Formula; Case; Functional; Remark; Result
reaction cymene* + O* → cyclo[C(CH(CH2)(CH3))CHCHC(CH3)CHCH]* + OH* on Ru(10-15); cymene: p-cymene; rev-vdW-DF2; not checked against measurements; reaction energy with each species adsorbed separately 0.00 eV
clean (110) surface of molybdenum; "reaction InMe3 → InCH3* + CH3* + CH3* (in which further bonds part too; InMe3 = trimethylindium), 1.12 nm² supercell"; RPBE//r²SCAN+rVV10; "not checked against measurements; other bonds change too"; adsorbed-product state energy with respect to the isolated reactants -2.52 eV